1. Ca4 In1 Mg1 (#12): r2SCAN interband ε2 (0.5 eV) 70, interband ε2 (0.75 eV) 48, interband ε2 (1 eV) 29, interband ε2 (1.25 eV) 19, interband ε2 (1.5 eV) 13, interband ε2 (2 eV) 4.8
2. Al2 Au1 Rh1 (#38): r2SCAN interband ε2 (0.5 eV) 68, interband ε2 (0.75 eV) 50, interband ε2 (1 eV) 31, interband ε2 (1.25 eV) 29, interband ε2 (1.5 eV) 21, interband ε2 (2 eV) 14
3. Ca1 Mg4 Zn1 (#51): r2SCAN interband ε2 (0.5 eV) 55, interband ε2 (0.75 eV) 33, interband ε2 (1 eV) 46, interband ε2 (1.25 eV) 51, interband ε2 (1.5 eV) 39, interband ε2 (2 eV) 16
4. Ag1 La6 Ru2 (#12): r2SCAN interband ε2 (3 eV) 14, interband ε2 (5 eV) 6.5
5. Ag2 Ga8 Mg1 (#12): r2SCAN interband ε2 (0.5 eV) 143, interband ε2 (0.75 eV) 94, interband ε2 (1 eV) 63, interband ε2 (1.25 eV) 46, interband ε2 (1.5 eV) 34, interband ε2 (2 eV) 25
6. Ca2Ni3RhSi4 (P-4m2): r2SCAN interband ε2 (0.5 eV) 63, interband ε2 (0.75 eV) 56, interband ε2 (1 eV) 47, interband ε2 (1.25 eV) 28, interband ε2 (1.5 eV) 19, interband ε2 (2 eV) 15
7. Ga5 Pd2 Sc4 (#10): r2SCAN interband ε2 (0.5 eV) 94, interband ε2 (0.75 eV) 56, interband ε2 (1 eV) 43, interband ε2 (1.25 eV) 32, interband ε2 (1.5 eV) 26, interband ε2 (2 eV) 15
8. Al1 Pd2 Pt8 (#71): r2SCAN interband ε2 (3 eV) 12, interband ε2 (5 eV) 4.7
9. Ag3In2Ga (Cmcm): r2SCAN interband ε2 (3 eV) 7.4, interband ε2 (5 eV) 3.0
10. beta-AuSe (C2/m): r2SCAN interband ε2 (0.5 eV) 6.5, interband ε2 (0.75 eV) 5.9, interband ε2 (1 eV) 4.8, interband ε2 (1.25 eV) 4.0, interband ε2 (1.5 eV) 4.0, interband ε2 (2 eV) 7.0
11. Hf1 Rh4 V1 Zn2 (#123): r2SCAN interband ε2 (0.5 eV) 55, interband ε2 (0.75 eV) 40, interband ε2 (1 eV) 32, interband ε2 (1.25 eV) 31, interband ε2 (1.5 eV) 28, interband ε2 (2 eV) 19
12. Zr2Au2Zn15 (R-3m): r2SCAN interband ε2 (3 eV) 26, interband ε2 (5 eV) 6.7
13. Ga1 La1 Ru1 (#62): r2SCAN interband ε2 (3 eV) 16, interband ε2 (5 eV) 9.3
14. Al3 Hf2 Ni1 Rh2 Ti1 (#38): r2SCAN interband ε2 (0.5 eV) 28, interband ε2 (0.75 eV) 29, interband ε2 (1 eV) 45, interband ε2 (1.25 eV) 41, interband ε2 (1.5 eV) 32, interband ε2 (2 eV) 24
15. Al2 Br8 Rb1 (#12): r2SCAN+rVV10 interband ε2 (3 eV) 0.02, interband ε2 (5 eV) 0.10
16. Mg3Ag2Ga3 (Cmcm): r2SCAN interband ε2 (0.5 eV) 130, interband ε2 (0.75 eV) 73, interband ε2 (1 eV) 43, interband ε2 (1.25 eV) 34, interband ε2 (1.5 eV) 27, interband ε2 (2 eV) 22
17. C4 Sc1 Ta3 (#65): r2SCAN interband ε2 (0.5 eV) 52, interband ε2 (0.75 eV) 16, interband ε2 (1 eV) 10, interband ε2 (1.25 eV) 8.0, interband ε2 (1.5 eV) 6.4, interband ε2 (2 eV) 5.9
18. Y2Rh2Al (C2/c): r2SCAN interband ε2 (3 eV) 15, interband ε2 (5 eV) 6.4
19. Ir1 Ru1 Si2 Yb1 (#119): r2SCAN interband ε2 (3 eV) 9.8, interband ε2 (5 eV) 6.5
20. Ag5 Al7 (#38): r2SCAN interband ε2 (3 eV) 12, interband ε2 (5 eV) 2.8
21. CmAg5 (#216): r2SCAN interband ε2 (3 eV) 6.7, interband ε2 (5 eV) 4.5
22. Au1 Rh1 Sr4 (#123): r2SCAN interband ε2 (0.5 eV) 38, interband ε2 (0.75 eV) 33, interband ε2 (1 eV) 26, interband ε2 (1.25 eV) 24, interband ε2 (1.5 eV) 25, interband ε2 (2 eV) 12
23. Ba2 Pd3 Sb4 Sn1 (#115): r2SCAN+rVV10 interband ε2 (3 eV) 11, interband ε2 (5 eV) 7.6
24. Ge2 Hf1 Rh3 (#194): r2SCAN interband ε2 (0.5 eV) 37, interband ε2 (0.75 eV) 25, interband ε2 (1 eV) 27, interband ε2 (1.25 eV) 23, interband ε2 (1.5 eV) 20, interband ε2 (2 eV) 16